PBEsol+D3 predicts that Ag3SO4F [P-43m] (-3% uniaxial strain along [110]) has a calculated band-gap energy of 0.61 eV.
DFT-r2SCAN gives the cesium potassium gold phosphide CsKAuP [P2$_1$/m, #11] (pressure: 2 GPa) a calculated band-gap energy of 0.99 eV.